We ran r2SCAN meta-GGA on trigonal Sr₂Zn₂O₂SeS (P3m1) and found that its m* (hole polaron) is 1.9 m_e.

We ran r2SCAN+rVV10 on orthorhombic BaCeAuTeSe₂ (Cmcm) and found that its absolute value of eQV_zz/h at the gold nucleus is 75.0 MHz and its highest Au NQR frequency is 42.2 MHz.

When orthorhombic Ca₂Pt₂Au (Immm) is calculated with r2SCAN meta-GGA, the principal component of the electric field gradient at the platinum site is 33.0 ×10²¹ V/m² and the EFG asymmetry (Pt) is 0.68.

When Rb2CoTe3O12 (R-3m) is calculated with r2SCAN meta-GGA, the average partial charge on rubidium by Bader partitioning is 0.91 e, the average partial charge on cobalt by Bader partitioning is 1.76 e, the average partial charge on tellurium by Bader partitioning is 3.46 e and the average partial charge on oxygen by Bader partitioning is -1.16 e.

We ran HSE06 hybrid DFT on LaMnN2 (C2) and found that its calculated minimum vertical gap between the valence and conduction bands is 0.80 eV.

When a W_Nb center in monoclinic aluminium niobate (C2/m) (Δμ at the growth limit of lowest defect ΔH_f) is calculated with r2SCAN with HSE06 band edges, the formation energy with the Fermi level at midgap is -0.41 eV.

We ran r2SCAN with HSE06 band edges on a Baᵢ center in monoclinic Ba₂Si₃O₈ (dibarium trisilicate) (P2₁) (Δμ at the growth limit of lowest defect ΔH_f) (remark: further charges may be stable) and found that its formation energy at the VBM for charge state +2 is -4.88 eV, its formation energy at the VBM for charge state +1 is 0.55 eV and its formation energy at the VBM for charge state 0 is 4.71 eV.

We ran r2SCAN+rVV10 on orthorhombic CdTlSb (Pnma) and found that its absolute value of eQV_zz/h at the antimony nucleus is 30.2 MHz and its highest Sb NQR frequency is 9.02 MHz.